Q: What does rev-vdW-DF2 give for HAlS2 (space group Pmn21)?
A: The onset of strong absorption (10 per μm) is 4.220 eV, the refractive index at 193 nm is 2.613 and the extinction coefficient at 193 nm is 1.738.

Task: estimate the r²SCAN+D3(BJ) result for C4H10 (space group P21/c) (-1.2% biaxial strain in the (001) plane) (remark: doubtful: two programs disagree under rVV10).
Answer: mean electron effective mass 2.16 m_e

Task: estimate the MS2 result for Al2SSeTe (space group P1) (P1 ordered phase, 52% dissimilar pairs) (remark: doubtful: it includes the strain energy of another functional's geometry).
Answer: formation energy -0.85 eV/atom

Q: What does DFT-r2SCAN give for PdSiSe (space group Pca21) (fixed PdSiS cell)?
A: The shear modulus (Hill average) is 73.39 GPa, the Young's modulus (Hill average) is 193.2 GPa, the Poisson's ratio (Hill average) is 0.316, the longitudinal speed of sound in a polycrystal is 6.166 km/s and the transverse speed of sound in a polycrystal is 3.196 km/s.

Q: What does DFT-r2SCAN give for PtRbO6I (space group P312)?
A: The lowest optical phonon at the zone centre (negative if imaginary) is 70.19 cm⁻¹.

Task: estimate the HISS result for Pb2HfSnO6 (space group Fm-3m).
Answer: computed band gap 4.30 eV

Q: What does DFT-PBEsol give for ordered LaZnSi0.5Ge0.5 (space group P-6m2)?
A: The computed band gap is 0.00 eV.

Q: What does DFT-PBEsol give for Au3Cu3Pt2 (space group P2/m) (P2/m ordered phase, 67% dissimilar pairs)?
A: The formation energy is -0.07 eV/atom.